First-principles data

formula	space group	case	functional	result
RhInSn	I4/mmm, No. 139	Sn-119 Mossbauer data	DFT (r2SCAN)	isomer shift against CaSnO3 or SnO2 (Sn) 1.75 mm/s; quadrupole splitting (Sn) 0.55 mm/s; field gradient Vzz (Sn) -6.66 ×10²¹ V/m²; field gradient's asymmetry (Sn) 0.00
ordered Hf0.5Zr0.5CoSb	Pm, No. 6	-	DFT (r2SCAN)	mean electron mass 1.40 electron masses